Simulation summary

Q: What does PBE+D3(BJ) give for ScInNb$_2$S$_4$Se$_4$ in Cm?
A: The average layer-to-layer distance is 5.828 angstrom.

Q: What does PBE+D3(BJ) give for Bi$_4$Sb$_2$Se$_3$Te$_6$ in Cm?
A: The average layer-to-layer distance is 9.870 angstrom.

Q: What does PBE+D3(BJ) give for W2MoS3Se3 in Cm?
A: The average layer-to-layer distance is 6.227 angstrom.

Task: estimate the PBE+D3(BJ) result for SnSSe in C2/m.
Answer: average layer-to-layer distance 5.958 angstrom

Task: estimate the r2SCAN+D3(BJ) result for In5GaSe4S2 in Cm.
Answer: average layer-to-layer distance 8.315 angstrom

Task: estimate the PBE+D3(BJ) result for magnesium cadmium iodide (MgCdI$_4$) in C2/m.
Answer: average layer-to-layer distance 6.833 angstrom

Q: What does PBE+D3(BJ) give for Hf$_3$ZrSe$_7$Te in Cm?
A: The average layer-to-layer distance is 6.175 angstrom.

Q: What does PBE+D3(BJ) give for WMoSe4 in C2/m?
A: The average layer-to-layer distance is 6.376 angstrom.

Task: estimate the PBE+D3(BJ) result for Zn$_2$Sn$_2$Se$_3$Te$_3$ in Cm.
Answer: average layer-to-layer distance 7.285 angstrom

Task: estimate the PBE+D3(BJ) result for NbW$_2$S$_3$Se$_3$ in Cm.
Answer: average layer-to-layer distance 6.095 angstrom

Q: What does rev-vdW-DF2 give for chromium platinum selenide (CrPt$_3$Se$_8$) in P2/m?
A: The average layer-to-layer distance is 5.109 angstrom.

Task: estimate the PBE+D3(BJ) result for MoReS4 in Pm.
Answer: average layer-to-layer distance 6.004 angstrom

Q: What does PBE+D3(BJ) give for magnesium tin oxide (MgSn$_5$O$_6$) in Cm?
A: The average layer-to-layer distance is 4.695 angstrom.

Q: What does PBE+D3(BJ) give for BiSbN$_2$F$_2$ in C2/c?
A: The average layer-to-layer distance is 5.878 angstrom.

Q: What does rev-vdW-DF2 give for titanium molybdenum telluride (TiMoTe$_4$) in C2/m?
A: The average layer-to-layer distance is 6.858 angstrom.

Task: estimate the PBE+D3(BJ) result for In$_2$SeS in C2/m.
Answer: average layer-to-layer distance 4.066 angstrom

Q: What does PBE+D3(BJ) give for claudetite I (As$_2$O$_3$)?
A: The average layer-to-layer distance is 6.426 angstrom.

Q: What does r2SCAN+D3(BJ) give for Sn$_2$SSe$_3$ in Cm?
A: The average layer-to-layer distance is 6.170 angstrom.

Task: estimate the PBE+D3(BJ) result for In$_4$Se$_3$S in C2/m.
Answer: average layer-to-layer distance 8.291 angstrom

Q: What does PBE+D3(BJ) give for AsPS$_3$ in P2$_1$/c?
A: The average layer-to-layer distance is 4.699 angstrom.

Q: What does PBE+D3(BJ) give for BiSb3Se4Te2 in Pm?
A: The average layer-to-layer distance is 9.597 angstrom.

Q: What does PBE+D3(BJ) give for cadmium mercury chloride (Cd$_2$HgCl$_6$) in C2/m?
A: The average layer-to-layer distance is 5.820 angstrom.

Task: estimate the PBE+D3(BJ) result for Ta$_2$SSe$_3$ in Pm.
Answer: average layer-to-layer distance 6.205 angstrom

Task: estimate the PBE+D3(BJ) result for SnPtS$_2$Se$_2$ in P2/m.
Answer: average layer-to-layer distance 5.397 angstrom

Q: What does rev-vdW-DF2 give for Pt3S2Se4 in C2/m?
A: The average layer-to-layer distance is 5.076 angstrom.

Task: estimate the PBE+D3(BJ) result for Sn$_2$S$_3$Se in Cm.
Answer: average layer-to-layer distance 5.871 angstrom

Q: What does r2SCAN+D3(BJ) give for ThTe$_2$I$_2$ in C2/m?
A: The average layer-to-layer distance is 7.291 angstrom.

Task: estimate the PBE+D3(BJ) result for indium gallium selenide (InGaSe$_2$) in Cm.
Answer: average layer-to-layer distance 8.126 angstrom

Q: What does r2SCAN+D3(BJ) give for WMoS$_3$Te in Pm?
A: The average layer-to-layer distance is 6.546 angstrom.

Q: What does PBE+D3(BJ) give for HfTiS2Se2 in P2/m?
A: The average layer-to-layer distance is 5.851 angstrom.

Q: What does rev-vdW-DF2 give for nickel platinum oxide (NiPtO$_4$) in P2/m?
A: The average layer-to-layer distance is 4.219 angstrom.

Task: estimate the PBE+D3(BJ) result for TaNbS4 in Cm.
Answer: average layer-to-layer distance 5.922 angstrom